Crystal, Symmetry, System, Method, Remark, Result
TiN(001)/m-HfO2(010)/TiN(001) stack with 3.7 extra O atoms per nm², -, O atom (bonded to 1 Ti at 1.97 Å and 3 Hf at 2.10 to 2.82 Å; 3.1 Å from the defect's centre; 2.1 Å into the monoclinic HfO2(010) from the electrode's outer plane) at an N vacancy (in the electrode's outer plane) in a stack, r2SCAN ΔSCF, atoms' shifts narrowly missed their lab check; one small model of the interface; the shift's zero is unsure by a few tenths of an eV, O 1s core-level shift relative to the mean binding energy 3 to 5.5 Å from the metal in defect-free monoclinic HfO2(010) -0.38 eV
atomic O adsorbed on amorphous SiO2 with 2.1 OSiMe3 and 2.1 OH per nm², -, "coverage 0.69 per nm², reacted: CH3O (with CH3 from the surface, on Si)", HSE06-D3//r2SCAN+rVV10, "not checked against measurements; one small patch, and a learned potential made the glass; the surface is metastable, as it has a lower form; other products may be lower", "energy of reactive adsorption from the gas phase, negative for exothermic adsorption -5.25 eV"
"GaN (wurtzite), B content 4.17% of cation sites", -, "(0001) film at +1% biaxial strain, one quasi-random Ga46B2N48 cell, uniform polarization reversal through the layered hexagonal structure", DFT (LDA), not checked against measurements, "energy barrier to polarisation reversal, ΔEb 501.8 meV per formula unit; energy difference between the reversed and initial states at fixed dopant positions 0.0 meV per formula unit"
"a-InGaZnO4 (low density, 5.53 g/cc)", -, "O atom (bonded to 2 In and 1 Zn; 2.88 Å from the defect) at an O vacancy holding one H (charge -1; as H on metal; the missing O was bonded to 1 Ga and 3 Zn; nearest metals Zn at 2.0 Å, Ga at 2.2 Å, Zn at 2.5 Å, Zn at 2.5 Å and Zn at 2.7 Å)", DFT-r2SCAN, "such values missed their lab check; a learned potential made the glass; it may ionize in a larger cell; metals trap two of the electrons, and in HSE06 such forms are almost never as stable as charge +1", C_Q(¹⁷O) 4.88 MHz; electric-field-gradient (EFG) asymmetry η 0.08
the reaction H2* + O* → OH* + H* on Ru(10-15), -, -, optB88-vdW//rev-vdW-DF2, the same calculation in rev-vdW-DF2 missed its lab check, activation barrier from reactants adsorbed at infinite separation 0.95 eV
bare W(110), -, "reaction Hf(MeCp)2Me(OMe) → C14H19HfO* + H* (by C-H scission; Hf(MeCp)2Me(OMe) = methoxo(methyl)bis(methylcyclopentadienyl)hafnium) at a full inhibitor layer of trimethoxy(propyl)silane (bound by Si(nPr)(OMe)3 → SiC5H13O2* + CH2O* + ½ H2; 2.0 per nm²), 1.48 nm² cell", r2SCAN+rVV10, "not checked against measurements; a product has no bond to the surface, and might desorb; the reference layer relaxed to a lower form", ΔEr for forming the adsorbed products from the non-interacting reactants -0.08 eV
SiC, F-43m, "slip by 1/6[11-2] on (111), in the glide set, with 10×10²⁰ free electrons per cm³", DFT-r2SCAN, not checked against measurements, "unstable stacking fault energy γ_usf with relaxation only normal to the slip plane 3079 mJ/m²; normalised shear displacement at the peak of the γ-line, out-of-plane relaxation only 0.5; maximum restoring stress, relaxation along the plane normal only 54.61 GPa; generalized stacking fault energy (GSFE) at the end of the slip path, relaxed only normal to the fault plane 78.6 mJ/m²"
(0001)-oriented wurtzite Al0.67Sc0.33N between short-circuited zirconium-terminated ZrN(111) electrodes, -, "8 cation planes thick, ordered alloy with zigzag chains of the rarer cation, rock-salt ZrN strained to fit the film, abrupt single-domain model", TASK on r2SCAN+rVV10 geometries, the same calculation in r2SCAN+rVV10 missed its lab check; includes any change in the interface's bonding, n-type SBH difference between polarization states (away from minus toward the electrode) 0.43 eV
gas-phase dissociation Pd(allyl)F⁻ → Pd(allyl) + F⁻, -, -, ωB97M-V//ωB97X-D3(BJ), not checked against measurements, energy of dissociation at 0 K 2.29 eV
gaseous Rh(C5Me5)(CO)2⁺, -, "doublet, cation of: dicarbonyl(pentamethylcyclopentadienyl)rhodium", ωB97X-D3(BJ), -, Hirshfeld charge of the rhodium atom 0.32 e; Hirshfeld charge on the pentamethylcyclopentadienyl ligand 0.51 e; Hirshfeld charge on each CO ligand 0.08 e; Hirshfeld ρs(Rh) 0.43; Hirshfeld spin population on the pentamethylcyclopentadienyl ligand 0.42; Hirshfeld spin per CO 0.07
HfZrO4, Pc, "Cu_Hf center, polar orthorhombic phase, Hf and Zr in alternate (001) planes, charge -2, spin 1/2, about C1 symmetry, nucleus: Cu with 5 O at 1.99 to 2.21 Å, part of the defect and with the most spin", r2SCAN on HSE06 geometries, "transition-metal guests' couplings missed their lab check; the orbital term is left out, and may be large", axial hyperfine parameter b of copper-63 (A∥ = a_iso + 2b) -261 MHz
gaseous CF2⁻, -, "doublet, anion of: difluorocarbene", ωB97X-D3(BJ), -, harmonic vibrational frequency of mode 1 of 3 (ascending order) 498 1/cm; harmonic vibrational frequency of mode 2 of 3 (ascending order) 736 1/cm; harmonic vibrational frequency of mode 3 of 3 (ascending order) 906 1/cm
a-In-Zn-O (cation ratio In:Zn = 1:2), -, "O atom (bonded to 1 In and 3 Zn; 2.91 Å from the defect) at an O vacancy holding one H (charge +1; as H on metal; the missing O was bonded to 4 In; nearest metals In at 1.9 Å, In at 2.2 Å, In at 2.5 Å, Zn at 2.9 Å and In at 2.9 Å)", DFT-r2SCAN, "not checked against measurements; a learned potential made the glass; without the cell's charged background, about 0.2 eV higher per unit of positive charge; with the core hole its sign may differ", initial-state ΔBE(O 1s) vs. the O mean in the defect-free film -0.07 eV; defect-induced initial-state shift in the O 1s binding energy of the same atom 0.07 eV
"In-Ga-Zn oxide (amorphous, 2:2:1 metal atomic ratio)", -, "Zn atom (neighbours O at 1.92, 1.94, 1.97 and 1.99 Å; nearest metal Ga at 3.16 Å; 2.46 Å from the defect) at interstitial H (charge +1; as a hydroxyl; nearest metals Zn at 2.5 Å, Zn at 2.7 Å, Ga at 2.8 Å, In at 2.8 Å and In at 2.9 Å)", LAK ΔSCF on r2SCAN geometries, "not checked against measurements; a learned potential made the glass; without the cell's charged background, about 0.2 eV higher per unit of positive charge", zinc 2p core-level binding energy minus its mean value in the film without defects -0.25 eV
Pca2_1 HfO2 (001) slab in vacuum (6 cation layers), -, "polar axis c, with 1 H2O taken up on each face per 26 Å² cell, faces named by its polarization as cut", r2SCAN+rVV10, "not checked against measurements; the film left that phase as it relaxed, and what it became depends on the search", "mean d(M–O_2c) at the P⁻ surface 1.96 angstrom; avg. O Bader charge (bound to 2 cations, negative polar face) -1.22 e; mean d(M–O_4c) at the P⁻ surface 2.19 angstrom; avg. O Bader charge (bound to 4 cations, negative polar face) -1.36 e; avg. OH–cation bond length (OH bound to 1 cation, negative polar face) 2.03 angstrom; mean atoms-in-molecules (AIM) charge of OH linked to 1 cation on the negatively poled face -0.66 e"
gas-phase reaction AlH2(Me-amd) → AlH2(CH3) + CH3NCNCH3, -, "Me-amd: N,N'-dimethylacetamidinate", r2SCAN-D4//PBE0-D3(BJ), "the same calculation in ωB97M-V missed its lab check on main-group barriers; the saddle lies below the separated products; a bond opens before this saddle, over an unknown barrier", Eyring activation enthalpy at 298 K (single step) 232.0 kJ/mol